With HISS, we obtain for Rh in an interstitial position in monoclinic hafnium dioxide (No. 14) (net spin 1 μB at charge +4 and 0 μB at charge +3) (remark: an unsure charge correction; such values missed their lab check) a relaxation energy (charge +4, from the geometry of charge +3) of 0.87 eV, a Huang Rhys factor (charge +4, from the geometry of charge +3) of 18, an effective phonon energy (charge +4, along the +4/+3 configuration coordinate) of 40 meV, a relaxation energy (charge +3, from the geometry of charge +4) of 0.90 eV, a Huang Rhys factor (charge +3, from the geometry of charge +4) of 19 and an effective phonon energy (charge +3, along the +4/+3 configuration coordinate) of 39 meV.
Calculations on a Mg-for-Si substitution in low quartz (silicon dioxide) (net spin 1 μB at charge +1 and 0 μB at charge 0) with HSE06 (remark: it has rearranged away from the named sites; the same atoms are lower as another defect; such values missed their lab check) yield a relaxation energy (charge +1, from the geometry of charge 0) of 1.12 eV, a Huang Rhys factor (charge +1, from the geometry of charge 0) of 30, an effective phonon energy (charge +1, along the +1/0 configuration coordinate) of 29 meV, a relaxation energy (charge 0, from the geometry of charge +1) of 1.67 eV, a Huang Rhys factor (charge 0, from the geometry of charge +1) of 41 and an effective phonon energy (charge 0, along the +1/0 configuration coordinate) of 35 meV.
Calculations on a Ga-vacancy complex in Si (silicon) (net spin 1 μB at charge 0 and 2 μB at charge -1) with HISS (remark: the spin is unsure; such values missed their lab check) yield a relaxation energy (charge 0, from the geometry of charge -1) of 0.12 eV, a Huang Rhys factor (charge 0, from the geometry of charge -1) of 9.8, an effective phonon energy (charge 0, along the 0/-1 configuration coordinate) of 12 meV, a relaxation energy (charge -1, from the geometry of charge 0) of 0.24 eV, a Huang Rhys factor (charge -1, from the geometry of charge 0) of 16 and an effective phonon energy (charge -1, along the 0/-1 configuration coordinate) of 15 meV.
With HSE06, we obtain for Ag in an interstitial position in 4H-silicon carbide (net spin 1 μB at charge +2 and 0 μB at charge +1, in a metastable form at charge +1) (remark: such values missed their lab check) a relaxation energy (charge +2, from the geometry of charge +1) of 0.29 eV, a Huang Rhys factor (charge +2, from the geometry of charge +1) of 4.2, an effective phonon energy (charge +2, along the +2/+1 configuration coordinate) of 58 meV, a relaxation energy (charge +1, from the geometry of charge +2) of 0.30 eV, a Huang Rhys factor (charge +1, from the geometry of charge +2) of 4.3 and an effective phonon energy (charge +1, along the +2/+1 configuration coordinate) of 60 meV.
Calculations on Ti in an interstitial position in β-silicon nitride (net spin 2 μB at charge 0 and 1 μB at charge -1, in a metastable form at charge -1) with HSE06 (remark: one charge is never the lowest (negative U); such values missed their lab check) yield a relaxation energy (charge 0, from the geometry of charge -1) of 0.60 eV, a Huang Rhys factor (charge 0, from the geometry of charge -1) of 9.2, an effective phonon energy (charge 0, along the 0/-1 configuration coordinate) of 51 meV, a relaxation energy (charge -1, from the geometry of charge 0) of 0.53 eV, a Huang Rhys factor (charge -1, from the geometry of charge 0) of 8.5 and an effective phonon energy (charge -1, along the 0/-1 configuration coordinate) of 46 meV.